DFT results

formula	space group	system	theory	result	experiment
tetragonal ordered HgS0.5Te0.5	P-4m2	cell parameters taken from Cd2STe	Stillinger-Weber (force field)	lowest optical phonon at the zone centre (negative if imaginary) 63.87 cm⁻¹	-
hexagonal InBe3PAs2	P-6m2	-	PET-OMat-S (machine-learned potential)	lowest optical phonon at the zone centre (negative if imaginary) -175.3 cm⁻¹	-
LiTaO3	Cmcm	-3% biaxial strain in the (100) plane	optB88-vdW	lowest optical phonon at the zone centre (negative if imaginary) 36.89 cm⁻¹	-
cubic strontium titanate	Pm-3m	-3.6% equibiaxial strain in (110), other strain components zero	DFT (PBE)	lowest optical phonon at the zone centre (negative if imaginary) -53.49 cm⁻¹; mean electronic relative permittivity 6.236	unstrained SrTiO3 (perovskite, Pm-3m): electronic permittivity = 5.2
orthorhombic ordered Ge0.5Sn0.5O2	Cmmm	under uniaxial strain of -1.5% in the [010] direction	DFT (PBEsol)	lowest optical phonon at the zone centre (negative if imaginary) 112.0 cm⁻¹	-
2H-aluminum nitride	-	under uniaxial strain of -0.75% in the [11-20] direction	DFT (PBE)	lowest optical phonon at the zone centre (negative if imaginary) 235.0 cm⁻¹; mean electronic relative permittivity 4.536	unstrained AlN (P63mc): electronic permittivity = 4.6
rhombohedral Cd2BVO6	R3	-	PET-OMat-S (machine-learned potential)	lowest optical phonon at the zone centre (negative if imaginary) 73.96 cm⁻¹	-
cubic ZnAgCu2	Fm-3m	-	DFT (PBE)	lowest optical phonon at the zone centre (negative if imaginary) 133.2 cm⁻¹	-
orthorhombic ordered CdS0.25Te0.75	Pmm2	-	PBEsol+D3	lowest optical phonon at the zone centre (negative if imaginary) 23.48 cm⁻¹	-
rhombohedral AlInCdO4	R3m	(0001) plane strained biaxially by -0.75%	DFT (PBEsol)	lowest optical phonon at the zone centre (negative if imaginary) 67.28 cm⁻¹	-
rhombohedral ZrSi5N8	R-3m	-	r2SCAN meta-GGA	lowest optical phonon at the zone centre (negative if imaginary) 107.7 cm⁻¹; mean electronic relative permittivity 5.885; long-wavelength refractive index (mean over directions) 2.426	-
tetragonal ZnAg2Ni	P4/mmm	-	revPBE	lowest optical phonon at the zone centre (negative if imaginary) 103.7 cm⁻¹	-